When a sheet of HfZr2TiSe8 in P2/m (2 layers) is calculated with optB88-vdW, the ionization potential (IP) is 5.7 eV.

When ordered Cs0.5Rb0.5BaI3 in Pmn21, #31 is calculated with PET-MAD-S 1.6 (machine-learned potential), the volume is 49 A^3/atom.

We ran PBEsol on a neutral Si vacancy (site 4 of 7) in Si7C3Ge4 in R3m, #160 (supercell of 42 atoms) and found that its mean radial shift ⟨Δr⟩ of the defect's first neighbours (negative if inward) is -0.518 angstrom and its largest atomic shift in the host crystal is 0.595 angstrom.

We ran PBEsol on ordered Ba0.5Sr0.5Zr0.5Ti0.5O3 in F-43m, #216 (remark: doubtful) and found that its mh* (harmonic average over directions) is 1.191 mₑ.

When a (101) slab of Sc2BiO4Br (~7 Å thick, indexed on the ordered crystal's axes, outermost O replaced by Se) is calculated with PBEsol, the mean distance to the closest neighbouring atom is 2.134 angstrom, the thickness d from the bottommost to the topmost atom is 8.849 angstrom and the nearest-neighbour separation between a substitutional atom and the host film is 2.533 angstrom.

We ran PBE on the (001) face of K2NiF4-type Sr2CrO4 (thickness t = 6.4 Å) and found that its mean distance to the closest neighbouring atom is 2.137 angstrom, its distance between the top and bottom atomic planes of the slab is 3.958 angstrom and its closest atom–atom distance is 1.904 angstrom.

We ran r2SCAN on a Cl-for-Se substitution in ordered MgSe0.25Te0.75 in P-4m2, #115 (1 in every 4 substituted) and found that its a is 4.502 angstrom, its unit cell dimension c is 12.56 angstrom, its average distance from the dopant site to its 4 nearest neighbors is 2.687 angstrom and its relative variation of the volume per atom is 0.500 %.

When the (11-20) surface of WSiC2 in P63mc (4.6 Å film) is calculated with r2SCAN+SOC, the work function is 4.6 eV.